DFT results

When Ni3O2 [Cmcm] is calculated with SOGGA, the magnetic moment is 0.45 μ_B/atom.
When Ruddlesden-Popper barium orthostannate [I4/mmm] (+3% shear deformation between [110] and [001]) is calculated with PET-MAD-S 1.6 (machine-learned potential), the ΔE vs. the undeformed cell is 2.269 meV per atom and the σ_shear is 1.493 GPa.